Simulation summary

•O=Hf2 center near the interface of a-HfO<sub>2</sub> with single-layer WS<sub>2</sub>, 1.2 Å deep in a-HfO<sub>2</sub>, measured from interface 1 by TASK (remark: one site in one model; one charge is only metastable; the glass itself may hold the carrier; the same calculation in HSE06 missed its lab check) => trap energy above the valence band of 1L WS<sub>2</sub>, +1/0 transition -0.42 eV, trap energy above the valence band of 1L WS<sub>2</sub>, +1/-1 transition -0.53 eV, trap energy above the valence band of 1L WS<sub>2</sub>, 0/-1 transition -0.63 eV